Crystal  Symmetry  experiment  Functional  ΔH_f [eV per atom]
ZrHf3C4  Pmmm  -  PBEsol  -1.0
Ti3MoAl2N2  #156  -  PBEsol  -1.1
GeP3  R-3m  -  r2SCAN  0.0
InI  #63  formation enthalpy = -116.3 kJ/mol (298 K)  PBE  -0.6